First-principles data

Q: What does PET-MAD, on structures that it relaxed and DFT didn't give for a (112)-oriented surface of CuNdSi (I4_1md, No. 109) (remark: on the Cu side of (112), nearest to Si)?
A: The barrier to splitting gaseous N2 by a learned potential, which relaxed the structures is 0.49 eV, the barrier to splitting adsorbed N2 by a learned potential, which relaxed the structures is 1.20 eV, the transition-state energy for splitting N2 by a learned potential, which relaxed the structures is 0.49 eV and the energy of N2's fragments side by side by a learned potential, which relaxed the structures is -1.76 eV.

Q: What does DFT-r2SCAN give for Ruddlesden-Popper CdCs2Cl4?
A: The hole self-trapping energy is 0.87 eV and the depth of the self-trapped hole's level is 2.62 eV.

Q: What does r2SCAN+rVV10 give for SnAu2BaS4 (I222, No. 23)?
A: The energy of formation is -0.87 eV per atom.

Q: What does r2SCAN+D4 give for BOF (Pmn21)?
A: The volume is 8.7 Å³ per atom.